{"compound": "Fe2Co", "space_group": "P-3m1", "system": "(10-10) surface, 3.4 Å film", "method": "PBEsol", "calculated band gap [eV]": 0.00}
{"compound": "Mg2Pb3S4Se", "space_group": "R-3m", "method": "HSE06", "calculated band gap [eV]": 0.88}